Simulation summary

With r²SCAN, we obtain for hexagonal Tm₂Cd₆Zn (space group P6/mmm, no. 191) (remark: 4f levels left out) a calculated bandgap energy of 0.0 eV. With r²SCAN, we obtain for LuOs3B (space group Pm-3m) (remark: the magnetic order is undecided) a net magnetization of 0.1 μ_B/atom.